Formula; Space group; Case; Method; Remark; Result
HgCd₆S₃Se₄; No. 160; -; SOGGA; doubtful; DOS within ~0.4 eV of EF 0.323 states/eV per atom
FeGaO4; I41md; -; PBEsol; -; "DOS within ~0.4 eV of EF 0.337 states/eV per atom; largest local magnetic moment (spin contribution) 2.000 μ_B"
Hf3TiSe5Te3; P3m1; -; r2SCAN+rVV10; -; DOS within ~0.4 eV of EF 0.258 states/eV per atom
Ti₈AgPdZn₂; No. 139; uniaxial strain ε = +1% along [001]; r2SCAN; -; "DOS within ~0.4 eV of EF 0.683 states/eV per atom; strain energy 0.270 meV atom⁻¹; σ_uniaxial (tensile > 0) 0.597 GPa"
Zr₂TiPtSe₈; No. 10; at 1 GPa; r2SCAN+D3(BJ); -; DOS within ~0.4 eV of EF 0.172 states/eV per atom
MnFeGe₂; No. 65; -; r2SCAN; -; "DOS within ~0.4 eV of EF 0.813 states/eV per atom; spin polarization near EF -30.32 %; largest local magnetic moment (spin contribution) 2.629 μ_B"
MnIrPt₆; No. 139; biaxially strained by +2.4% in the (001) plane; r2SCAN+rVV10; -; "DOS within ~0.4 eV of EF 1.004 states/eV per atom; largest local magnetic moment (spin contribution) 4.286 μ_B"
LaFe₂Ga; No. 194; NM calculation; r2SCAN; -; "DOS within ~0.4 eV of EF 1.208 states/eV per atom; energy relative to the ferromagnetically initialized state 508.6 meV per Fe atom"
TiMo₃S₂Te₆; No. 156; at 3 GPa; LDA; -; DOS within ~0.4 eV of EF 0.345 states/eV per atom
Sr3Ru2Se7; I4/mmm; -; vdW-DF; -; DOS within ~0.4 eV of EF 0.752 states/eV per atom
MnTaMoIr; No. 131; -; rVV10; -; "DOS within ~0.4 eV of EF 0.598 states/eV per atom; spin polarization near EF 47.20 %; largest local magnetic moment (spin contribution) 3.146 μ_B; orbital part of the moment on the most strongly magnetic element 0.090 μ_B; energy per atom referenced to the F4̄3m atomic arrangement -38.92 meV atom⁻¹"
La₄PdPt₃Si₄; No. 5; biaxially strained by -1% in the (001) plane; PBEsol; -; "DOS within ~0.4 eV of EF 0.676 states/eV per atom; strain energy 2.523 meV atom⁻¹; mean biaxial stress (tension positive) -1.794 GPa"